Calculated properties

With DFT-r2SCAN, we obtain for Be12Nb17V [P4/m] an average DOS within approximately ±0.4 eV of the Fermi level of 0.913 states/eV per atom. With mBEEF, we obtain for Li at the Ni position in B20 nickel monosilicide (substitution level 1/16) an average DOS within approximately ±0.4 eV of the Fermi level of 0.357 states/eV per atom. With DFT-HSE06, we obtain for a neutral vacant Ge site in CaCo₂SiGe [#107] (25-atom host supercell) an average DOS within approximately ±0.4 eV of the Fermi level of 0.361 states/eV per atom. With DFT-PBEsol, we obtain for Cd at the In position (9-fold site) in AgIn₅ [#140] (substitution level 1/20) an average DOS within approximately ±0.4 eV of the Fermi level of 0.358 states/eV per atom. Calculations on a neutral W-on-Nb antisite in ZrNbW2N4 [P-6m2] (32-atom cell) with HISS yield an average DOS within approximately ±0.4 eV of the Fermi level of 0.229 states/eV per atom. With HSEsol, we obtain for a neutral vacant Sr site (site 2 of 3) in Sr₇Au₃ [#186] (40-atom host supercell) an average DOS within approximately ±0.4 eV of the Fermi level of 0.630 states/eV per atom. Calculations on In at the Ga position (site 1 of 3) in FeGa [#166] (substitution level 1/13) with r2SCAN+rVV10 yield an average DOS within approximately ±0.4 eV of the Fermi level of 0.464 states/eV per atom, a spin polarisation in the vicinity of the Fermi level of -61.72 %, a net spin magnetization integrated over the cell of 30.77 Bohr magnetons and a largest local spin magnetic moment μ_spin of 2.702 Bohr magnetons. Calculations on C at the Si position in HfWSi [#62] (substitution level 1/8) with DFT-r2SCAN yield an average DOS within approximately ±0.4 eV of the Fermi level of 0.379 states/eV per atom. With r2SCAN+D3(BJ)-ATM, we obtain for B at the C position in a sheet of Sc₄C₂F₃ (substitution level 1/8) an average DOS within approximately ±0.4 eV of the Fermi level of 0.260 states/eV per atom. With DFT-HSE06, we obtain for α-MoB2 [P6/mmm] an average DOS within approximately ±0.4 eV of the Fermi level of 0.393 states/eV per atom. With DFT-PBEsol, we obtain for vanadium [#229] an average DOS within approximately ±0.4 eV of the Fermi level of 1.599 states/eV per atom. With rVV10, we obtain for a neutral vacant S site in HfTaSSe₃ [#156] (24-atom host supercell) an average DOS within approximately ±0.4 eV of the Fermi level of 0.354 states/eV per atom. With AM05, we obtain for La₂Ni₄GaSi₃ [#115] an average DOS within approximately ±0.4 eV of the Fermi level of 0.712 states/eV per atom. Calculations on FeCoSi [Pnma] with rev-vdW-DF2 yield an average DOS within approximately ±0.4 eV of the Fermi level of 1.198 states/eV per atom, a spin polarisation in the vicinity of the Fermi level of -18.34 % and a largest local spin magnetic moment μ_spin of 0.683 Bohr magnetons. With r2SCAN+rVV10, we obtain for a neutral Ga vacancy (9-fold site) in Zr3RhGa5 [P31m] (27-atom cell) an average DOS within approximately ±0.4 eV of the Fermi level of 0.365 states/eV per atom. Calculations on Pd2PtNi5 [Cmmm] with mBEEF yield an average DOS within approximately ±0.4 eV of the Fermi level of 1.006 states/eV per atom, a spin polarisation in the vicinity of the Fermi level of -67.01 % and a largest local spin magnetic moment μ_spin of 0.916 Bohr magnetons. With r2SCAN+SOC, we obtain for a neutral La interstitial in MgLa₉Sn₂ [#123] (24-atom host supercell) an average DOS within approximately ±0.4 eV of the Fermi level of 1.093 states/eV per atom. With DFT-r2SCAN, we obtain for TiNbMnRu [#99] an average DOS within approximately ±0.4 eV of the Fermi level of 0.322 states/eV per atom. With DFT-HSE06, we obtain for Ba₂Au [#139] an average DOS within approximately ±0.4 eV of the Fermi level of 0.809 states/eV per atom. With PBEsol+SOC, we obtain for NpCo₂ [#227] (remark: doubtful) an average DOS within approximately ±0.4 eV of the Fermi level of 2.320 states/eV per atom and a largest local spin magnetic moment μ_spin of 0.044 Bohr magnetons. Measurements on it find an ordered moment of 0.5 μB (cubic Laves phase (MgCu2 type), for Np, neutron diffraction or Mössbauer). With DFT-PBEsol, we obtain for In at the Au position in Ni₄AuS₈ [#216] (substitution level 1/4) an average DOS within approximately ±0.4 eV of the Fermi level of 0.578 states/eV per atom. With r2SCAN-L, we obtain for Pb substituting for Bi in Pd3Bi2MnO8 [P-1] (1 in 4) an average DOS within approximately ±0.4 eV of the Fermi level of 0.117 states/eV per atom, a spin polarisation in the vicinity of the Fermi level of 4.74 %, a net spin magnetization integrated over the cell of 5.84 Bohr magnetons and a largest local spin magnetic moment μ_spin of 2.693 Bohr magnetons. With DFT-r2SCAN, we obtain for CaYAgCu [#216] an average DOS within approximately ±0.4 eV of the Fermi level of 0.671 states/eV per atom. With DFT-HSE06, we obtain for Br at the Te position (site 1 of 2) in Sc₄SnSbTe₂ [#10] (doped with 12.5% bromine) an average DOS within approximately ±0.4 eV of the Fermi level of 0.319 states/eV per atom. Calculations on HfWRuC [#187] with vdW-DF-cx yield an average DOS within approximately ±0.4 eV of the Fermi level of 0.542 states/eV per atom. With WC, we obtain for CuAuLi₈ [#88] an average DOS within approximately ±0.4 eV of the Fermi level of 0.367 states/eV per atom. Calculations on TiTaAl₄ [#63] with LAK yield an average DOS within approximately ±0.4 eV of the Fermi level of 0.389 states/eV per atom. Calculations on Mg₂₃AuZn₄Ga₄ [#1] with DFT-PBEsol yield an average DOS within approximately ±0.4 eV of the Fermi level of 0.383 states/eV per atom. Calculations on Bi at the Pt position in MnP-type platinum silicide (substitution level 1/16) with DFT-r2SCAN yield an average DOS within approximately ±0.4 eV of the Fermi level of 0.303 states/eV per atom. Calculations on a neutral vacant Mo site in TiMo₂Ge₆ [#21] (36-atom host supercell) with DFT-PBEsol yield an average DOS within approximately ±0.4 eV of the Fermi level of 0.412 states/eV per atom. Calculations on Rb substituting for Cs in CsKPt2O4 [Pm] (1 in 4) with DFT-HSE06 (remark: doubtful: the cells may differ in a second way, such as a distortion that only some of them made, so their differences needn't come from the stated change) yield an average DOS within approximately ±0.4 eV of the Fermi level of 0.271 states/eV per atom. With mTASK, we obtain for a neutral Si vacancy in Co3NiSiGe [Pmn21] (24-atom cell) an average DOS within approximately ±0.4 eV of the Fermi level of 0.597 states/eV per atom, a spin polarisation in the vicinity of the Fermi level of -47.80 %, a net spin magnetization integrated over the cell of 17.55 Bohr magnetons and a largest local spin magnetic moment μ_spin of 1.882 Bohr magnetons.